Computed values

Calculations on monoclinic intermetallic K₂PbBi₂ (C2/m, monoclinic) with r²SCAN+rVV10 yield a heat of formation of -0.40 eV atom⁻¹.
With r²SCAN+rVV10, we obtain for tetragonal gallium tin bismuth telluride (Ga₄SnBi₂Te) (I-42m, tetragonal) an elastic shear modulus of 26 GPa and a Young modulus of 65 GPa.
With r2SCAN, we obtain for the (20-1) face of monoclinic thallium vanadium selenide (TlV₅Se₈) (Cm, monoclinic) a meta-GGA (r2SCAN) adsorption energy for *H of 0.54 eV.
Calculations on Sr3CdO (P4/mmm) with r2SCAN yield a cell volume per atom of 28.4 Å3/atom.
Calculations on MoIn15As16 (Fmm2) with HSEsol yield a magnetization M of 0.09 μ_B/atom.
With the study of a defect (r²SCAN, against HSE06's band edges), we obtain for an Ag-for-Cd substitution in β-CdP₂ (P4₃2₁2, tetragonal) a defect formation energy (DFE) with EF at the center of the band gap, under defect-favoring growth conditions of 0.37 eV.
Calculations on orthorhombic zirconium tungsten silicide (ZrWSi) (Pnma, orthorhombic) with PBEsol yield a mass density of 10.15 g/cm³, a formation energy with respect to competing phases of -17 meV atom⁻¹ and a total density of states (TDOS) at EF of 0.40 per eV per atom.
Calculations on the (10-12) face of hexagonal lutetium copper silicide (LuCuSi) (P6₃/mmc, hexagonal) with r2SCAN yield a meta-GGA (r2SCAN) adsorption energy for *H of -1.16 eV, a DFT-r2SCAN CH₃ adsorption energy of -0.39 eV and a r2SCAN adsorption energy of H relative to that of CH₃ of -0.78 eV.